Q: What does transition-state theory on rev-vdW-DF2//r2SCAN+rVV10 (no better than guessing on published processes) give for the initial uptake of tris(acetylacetonato)ruthenium with no inhibitor on bare cubic TaN(100), distorted versus amorphous Si3N4 with 4.3 NH2 and 4.3 NH per nm² (precursor at 10 Pa) (remark: this method missed its lab check on sticking probabilities; first steps on ideal surfaces, not a film's selectivity; one patch of a glass that a learned potential made; the slab has a lower form; this approach missed its lab check on selectivity; uptake on TaN(100) may be too high)?
A: The log10 of the uptake rate on TaN(100) over that on Si3N4 at 150 °C is 16, the log10 of the uptake rate on TaN(100) over that on Si3N4 at 250 °C is 14.4 and the log10 of the uptake rate on TaN(100) over that on Si3N4 at 350 °C is 13.3.